Calculated properties

Crystal	Method	Interfacial energy γ [J/m2]
interface between HfC and GaN(10-10)	r²SCAN	1.49